r2SCAN gives IrPS (space group P2_13, no. 198) a volume of 15.2 Å³ per atom.
r2SCAN gives intermetallic Mg6La4CdAg (space group Fmm2, no. 42) a volume of 27.5 Å³ per atom.
MS-B86bl predicts that intermetallic Zr2ScAl9 (space group P-3m1, no. 164) has a volume of 17.3 Å³ per atom.
PBEsol predicts that intermetallic CsIn5Bi2 (space group P3m1, no. 156) has a volume of 35.0 Å³ per atom.